Computed values

Q: What does DD-PBE0 on HSE06 geometries give for Cu on Zn's site next to Si on Zn's site in wurtzite ZnO [P63mc] (charge +2, spin 1/2, about C1 symmetry, nucleus: Cu with 3 O at 1.88 to 1.89 Å, part of the defect and with the most spin) (remark: not checked against measurements)?
A: The ⁶³Cu NQCC (eQV_zz/h) is 79.0 MHz.